Calculated properties

Mo at the symmetric Σ5 (210)[001] tilt GB in W (bcc), substituting for W, 1.11 solute atoms per nm² / PBEsol + spin-orbit coupling + Landauer transport (remark: the same calculation in r2SCAN missed its lab check on pure metals' clean boundaries; may not be converged) / solute-induced increase in specific grain boundary resistance: 0 fΩ m² / AR: 1.59 fΩ m² / mean electron reflection probability: 55.8 % / area-normalized Landauer conductance: 0.3500 ×10¹⁵ S/m²